DFT results

Si3C2Ge [Cm] / DFT-LDA (remark: doubtful: it includes the strain energy of another functional's geometry) / formation energy per atom: 0.1 eV atom⁻¹
trigonal Cd₅MgSe₃Te₃ [P3m1] / PET-OMat-S (machine-learned potential) / formation energy per atom: -0.6 eV atom⁻¹
orthorhombic SiZr₂TiO₈ [Pmm2] / GGA-PBE (remark: doubtful: it includes the strain energy of another functional's geometry) / formation energy per atom: -2.8 eV atom⁻¹
hexagonal Ru₄SiPb [P6̄m2] / GGA-PBEsol (remark: doubtful: it includes the strain energy of another functional's geometry) / formation energy per atom: 0.4 eV atom⁻¹
rhombohedral ordered ScGa₀.₅Al₀.₅O₃ [R3] / MACE-MPA-0+D3(BJ) (machine-learned potential) / formation energy per atom: -3.2 eV atom⁻¹
rhombohedral Cu₂Ni₂Co [R3̄m] / r²SCAN (remark: doubtful: it includes the strain energy of another functional's geometry) / formation energy per atom: 0.0 eV atom⁻¹
MoWO5 [Amm2] / GGA-PBE / formation energy per atom: -2.0 eV atom⁻¹
cubic NiFe [Pm3̄m] / AM05 / formation energy per atom: 0.1 eV atom⁻¹
orthorhombic GaB₃N₂As₂ [Pmm2] / DFT-LDA (remark: doubtful: it includes the strain energy of another functional's geometry) / formation energy per atom: 0.0 eV atom⁻¹
HfZr3O8 [Pmm2] / GGA-PBE / formation energy per atom: -3.4 eV atom⁻¹
rhombohedral perovskite AlBiO₃ / r²SCAN / formation energy per atom: -2.3 eV atom⁻¹
monoclinic ordered Sn₀.₅Si₀.₂₅Ge₀.₂₅O₂ [Pm] / GGA-PBE / formation energy per atom: -1.8 eV atom⁻¹
CdSnO2 [Pmm2] / SevenNet-l3i5+D3(BJ) (machine-learned potential) / formation energy per atom: -1.1 eV atom⁻¹
monoclinic NbZrMoHfO₈ [P2] / DFT-LDA / formation energy per atom: -3.2 eV atom⁻¹
trigonal LuYLa₂O₆ [P3m1] / r²SCAN / formation energy per atom: -3.8 eV atom⁻¹
orthorhombic TaHf₂TiO₈ [Pmmm] / AM05 (remark: doubtful: it includes the strain energy of another functional's geometry) / formation energy per atom: -3.1 eV atom⁻¹